DFT results

## Sr4CoNbO8 [#65]
r2SCAN+U results
formation energy: -2.90 eV per atom

## NaMg2Zr2C [P-3m1]
r²SCAN results
formation energy: -0.34 eV per atom

## NaScPd2 [#225]
GGA-PBE results
formation energy: -0.47 eV per atom

## ThPBr [Pmmn]
r2SCAN+D4 results
formation energy: -1.63 eV per atom

## GaAsO4 (gallium arsenate) [#82]
r2SCAN+rVV10 results
formation energy: -1.66 eV per atom
lab value: GaAsO4 (P3121): formation enthalpy = -240.6 kcal/mol (298 K)

## ZrSiTe (zirconium silicon telluride) [#139]
r2SCAN+rVV10 results
formation energy: -0.85 eV per atom

## Gd4Ir3Pd [#229]
r²SCAN results
formation energy: -0.80 eV per atom

## U2SbAs3 [#115]
r²SCAN results
formation energy: -0.83 eV per atom